Calculated properties

HSE06 gives CaSnO3 (space group R-3, No. 148) (shear strain of +2.25% between the [0001] and [1-100] directions) (remark: doubtful) a hole mass (harmonic mean over directions) of 2.095 m_e. r2SCAN gives ZrGeO4 (space group I-4m2, No. 119) (remark: doubtful) a hole mass (harmonic mean over directions) of 4.668 m_e. r2SCAN predicts that perovskite LaLuO3 (-2.4% equibiaxial strain in (100)) has a hole mass (harmonic mean over directions) of 1.163 m_e, an energy relative to the unstrained cell of 14.47 meV/atom and a mean in-plane stress, positive in tension of -6.280 GPa. LDA gives Al2GaPAs2 (space group Imm2, No. 44) (shear strain of +2.25% between the [100] and [001] directions) a hole mass (harmonic mean over directions) of 0.235 m_e, an energy relative to the unstrained cell of 1.950 meV/atom and a shear stress of 1.285 GPa. optB86b-vdW gives PBr2 (space group P-1, No. 2) (remark: doubtful) a hole mass (harmonic mean over directions) of 1.441 m_e. PBEsol gives ScInAlN3 (space group P3m1, No. 156) (uniaxial strain ∥ [0001]: +2.4%) a hole mass (harmonic mean over directions) of 0.498 m_e, an energy relative to the unstrained cell of 3.374 meV/atom and a uniaxial stress, positive in tension of 3.661 GPa. r2SCAN predicts that Mg4HfSiO8 (space group P3m1, No. 156) (remark: doubtful) has a hole mass (harmonic mean over directions) of 2.789 m_e. r2SCAN predicts that C4H7I2NTe2 (space group Cc) (+3.6% uniaxial strain along [001]) has a hole mass (harmonic mean over directions) of 2.949 m_e, an energy relative to the unstrained cell of 0.678 meV/atom and a uniaxial stress, positive in tension of 0.323 GPa. rev-vdW-DF2 predicts that InAlO3 (space group R3c, No. 161) has a hole mass (harmonic mean over directions) of 2.687 m_e. N12 predicts that BSiPN4 (space group R3, No. 146) has a hole mass (harmonic mean over directions) of 1.201 m_e. TASK predicts that Cu4CdSi2S7 (space group C2, No. 5) (remark: doubtful) has a hole mass (harmonic mean over directions) of 0.869 m_e. r2SCAN predicts that ScBiSe3 (space group P21/m, No. 11) has a hole mass (harmonic mean over directions) of 0.503 m_e, a shear modulus (Hill average) of 14.47 GPa, a Young's modulus (Hill average) of 37.23 GPa, a Poisson's ratio (Hill average) of 0.286 and a longitudinal speed of sound in a polycrystal of 2.899 km/s.